Computed values

crystal & theory & remark & energy of the proposed path's top relative to the gas-phase reactant [eV] \\
\hline
SiH$_{2}$I$_{2}$* dissociation to SiH$_{2}$I* + I* at the (110) surface of molybdenum & RPBE//rev-vdW-DF2 & it probably has a faster way to split; no saddle, as the path falls straight to the products; a reactant or product has no intact minimum; further bonds break past the saddle & -0.10 \\